r²SCAN on r²SCAN+rVV10 geometries predicts that a Cl atom (bonded to Ga, and to Si of the surface) of intact adsorbed GaCl3 on bare NiSi (010) substrate (Pnma axes, b < a, c) (areal coverage of 0.89 per square nanometer) (remark: the thin slab distorts; the surface is metastable, as it has a lower form; partly dissociated, with a bond stretched by over 18%; at best metastable, as a reacted form is lower) has a ground-state Bader charge of Cl of -0.71 e, a Bader atomic charge q(Cl) in the core-hole final state, hole charge counted of -0.08 e and an adsorbate Bader electron gain in the core-hole state (overstates charge transfer) of 0.52.
r²SCAN on r²SCAN+rVV10 geometries predicts that a Cl atom (bonded to Si; one of 4 alike) of intact adsorbed SiCl4 on AlN(10-10) with one OH adsorbed at each top-layer Al site and one H at each top-layer N site (areal coverage of 1.08 per square nanometer) (remark: the surface is metastable, as it has a lower form; at best metastable, as a reacted form is lower) has a ground-state Bader charge of Cl of -0.73 e, a Bader atomic charge q(Cl) in the core-hole final state, hole charge counted of 0.03 e, an adsorbate Bader electron gain in the core-hole state (overstates charge transfer) of 0.12 and a range of initial-state Cl 2p3/2 core-level shifts among like atoms (max − min) of 0.18 eV.
r²SCAN on r²SCAN+rVV10 geometries gives a Cl atom (bonded to Hf, and to La of the surface) of intact adsorbed HfCl4 on hydroxylated h-La2O3(0001) with 10.0 OH nm⁻² (areal coverage of 0.83 per square nanometer) (remark: one of several forms of this termination; the surface is metastable, as it has a lower form; a bond of the surface opens) a ground-state Bader charge of Cl of -0.72 e.
r²SCAN on r²SCAN+rVV10 geometries predicts that a Cl atom (bonded to Hf, and to 2 Hf of the surface) of intact adsorbed HfCl4 on bare monoclinic HfO2(001) (coverage 0.95 per nm²) (remark: the surface is metastable, as it has a lower form; partly dissociated, with a bond stretched by over 18%; a bond of the surface opens) has a ground-state Bader charge of Cl of -0.70 e, a Bader atomic charge q(Cl) in the core-hole final state, hole charge counted of 0.00 e and an adsorbate Bader electron gain in the core-hole state (overstates charge transfer) of 0.20.
r²SCAN on r²SCAN+rVV10 geometries gives a Cl atom (bonded to 3 Co of the surface; one of 2 alike) of the adsorbed product of the step TiCl3* → TiCl2* + Cl* (earlier: TiCl4 dissociates at its bond to Cl) on clean (0001) surface of cobalt (areal coverage of 1.19 per square nanometer) (remark: the product may have lower forms) a ground-state Bader charge of Cl of -0.53 e, a Bader atomic charge q(Cl) in the core-hole final state, hole charge counted of -0.04 e and an adsorbate Bader electron gain in the core-hole state (overstates charge transfer) of 0.59.
r²SCAN on r²SCAN+rVV10 geometries predicts that a surface Cl atom (bonded to Al of the adsorbate; 0.6 Å above the adsorbate-free surface's top heavy atom) beside reacted AlMe2Cl (split into CH3AlCl2 (with Cl from the slab, on Cl) and CH3 (on Si)) on α-cristobalite-type SiO2(101) with a surface chlorine concentration of 4.9 × 10¹⁸ atoms m⁻² (areal coverage of 0.61 per square nanometer) (remark: other products may be lower) has a ground-state Bader charge of Cl of -0.81 e and a Bader atomic charge q(Cl) in the core-hole final state, hole charge counted of 0.00 e.
r²SCAN on r²SCAN+rVV10 geometries gives a Cl atom (in BCl2; bonded to B, and to W of the surface) of the adsorbed product of the step BCl3 → BCl2* + Cl* on bare W(110) (coverage 0.88 per nm²) (remark: the product may have lower forms) a ground-state Bader charge of Cl of -0.69 e, a Bader atomic charge q(Cl) in the core-hole final state, hole charge counted of -0.10 e and an adsorbate Bader electron gain in the core-hole state (overstates charge transfer) of 0.70.
r²SCAN on r²SCAN+rVV10 geometries gives a Cl atom (in ClMoO2; bonded to Mo) of reacted MoO2Cl2 (split into ClMoO2 (on Ni) and Cl (on Ni)) on bare Ni(111) (coverage 1.20 per nm²) (remark: other products may be lower) a ground-state Bader charge of Cl of -0.52 e, a Bader atomic charge q(Cl) in the core-hole final state, hole charge counted of 0.03 e and an adsorbate Bader electron gain in the core-hole state (overstates charge transfer) of 0.78.